ZrSe2 in R-3m
functional: r2SCAN and r2SCAN+rVV10
high-frequency dielectric constant: 10.0
ε_ion: 30.7
n: 3.17
Δn: 1.155
sub-bandgap reflectance: 0.270
clamped-ion polarisability: 14.2 Å³ per formula unit

orthorhombic CoRb₂Se₂ in Ibam
functional: r2SCAN+rVV10
average phonon frequency of the Rb atoms: 75 cm⁻¹
average phonon frequency of the Co atoms: 165 cm⁻¹
average phonon frequency of the Se atoms: 120 cm⁻¹